Calculated properties

[r²SCAN] cubic Sr3Ni4Sb4 (space group #217): states at Fermi level with spin-orbit coupling = 0.57 per eV per atom
[r²SCAN] Sr6Pd2PtN (space group P21/c): states at Fermi level with spin-orbit coupling = 0.61 per eV per atom